First-principles data

cyclo[C(CH3)(SiH)CHCHCHCH] ring adsorbed on Si-terminated PtSi(011) (b < a < c setting) by rev-vdW-DF2 -> shortest bond from adsorbate Si to surface Pt 2.42 Å, shortest bond from adsorbate C to surface Si 1.94 Å, longest C-C bond length within the adsorbate 1.59 Å, C-Si bond length within the adsorbate 1.93 Å, Si-H bond length within the adsorbate 1.51 Å
SiH2_ads on platinum (111) by rev-vdW-DF2 -> shortest bond from adsorbate Si to surface Pt 2.33 Å, Si-H bond length within the adsorbate 1.50 Å